Si substituting for Ga (next to 2 Ga, 3 Hf and 4 Zr) in HfZrGa2 [Cc] (1 in 16) was studied in DFT (r2SCAN), where its substitution energy equals -0.62 eV. Zn_Ga (site 1 of 4) in La₂AgGa₁₀ [C2/m] (1 out of 40) was studied in SevenNet-l3i5 (machine-learned potential), where its substitution energy equals -0.13 eV. Ta_Sc (next to 4 In and 8 Sc) in ordered Sc₃In₀.₅Ga₀.₅ [P4/mmm] (1 out of 24) was studied in r2SCAN+SOC (remark: doubtful: it includes the strain energy of another functional's geometry), where its substitution energy equals 0.98 eV. Within N12, Hf substituting for Zr in ZrGe [Pnma] (1 in 16) (remark: doubtful: it includes the strain energy of another functional's geometry) is found to have a substitution energy of 0.33 eV. Within PET-OMat-S (machine-learned potential), Fe_Mn in Mn₂AlB₂ (manganese aluminum boride) [P4/mbm] (1 out of 12) is found to have a substitution energy of 0.37 eV. Pb_Mg in MgTi₃C [Pm3̄m] (1 out of 7) was studied in DFT (r2SCAN), where its substitution energy equals -1.14 eV. Rh_Mg in Mg₂SiO₄ (magnesium orthosilicate) [Fd3̄m] (1 out of 8) was studied in DFT (PBEsol), where its substitution energy equals 5.88 eV. H_O in anti-ThCr2Si2-type La₂BiO₂ (1 out of 10) was studied in DFT (PBEsol), where its substitution energy equals 4.32 eV.